| Crystal | Space group | System | Method | Remark | Highest zone-center phonon frequency [cm⁻¹] |
|---|---|---|---|---|---|
| PtCuRu2O8 | Immm, #71 | (100) biaxial strain, ε = -1.5% | r2SCAN meta-GGA | without LO-TO splitting | 770 |